- Ti3SiC2 (P63/mmc), interstitial Li: RPBE on r²SCAN geometries (remark: not checked against measurements) solution energy (against bulk Li) 1.28 eV
- an extra Ni atom in amorphous LaAlO3, charge +3, Fermi level at mid-gap, mean over cells' lowest sites: HSE06 on r²SCAN geometries (remark: not checked against measurements; a learned potential made the glass) solution energy (against a free Ni atom) -1.17 eV
- HfC (Fm-3m), substitutional Ni impurity at the Hf site (Ni_{Hf}), element-rich limits at μi = μi(pure element) or where a vacancy formation energy reaches zero, other compounds neglected: r2SCAN (remark: not checked against measurements) solution energy (Hf-rich, Ni from bulk Ni) 5.28 eV, solution energy (C-rich, Ni from bulk Ni) 3.83 eV
- interstitial Sc in a-SiN:H with 20 at.% H, charge state +1, EF at midgap, averaged over the lowest-energy site of each cell: r²SCAN+rVV10 on r²SCAN geometries (remark: not checked against measurements; the glass is a bond-switching model; the guest binds to a flaw of the glass in some cells) solution energy (against bulk Sc) -2.05 eV, solution energy (against a free Sc atom) -6.25 eV
- HfN (Fm-3m), P trapped at a vacancy of N, P next to 6 Hf, including the vacancy's formation, P taken from P2 gas, removed N referred to the pure element: r2SCAN (remark: not checked against measurements) solution energy (without zero-point energy) 2.74 eV, solution energy (with zero-point energy) 2.81 eV
- V2AlC (P63/mmc), N trapped at a vacancy of C, N next to 6 V, including the vacancy's formation, N taken from NH3 with release of H2, removed C referred to the pure element: r2SCAN (remark: not checked against measurements) solution energy (without zero-point energy) -0.23 eV, solution energy (with zero-point energy) -0.64 eV
- Ni dissolved interstitially in a-SiCN:H with 21% H, q = 0, average of the lowest-energy sites of the cells: DD-PBE0 on r²SCAN geometries (remark: not checked against measurements; the glass is a bond-switching model; the guest binds to a flaw of the glass in some cells; the glass settled further in some cells) solution energy (against a free Ni atom) -3.17 eV
- Ti (P63/mmc), interstitial Ru atom (Ru_{i}): optB86b-vdW on r²SCAN geometries (remark: not checked against measurements) solution energy (against bulk Ru) 0.89 eV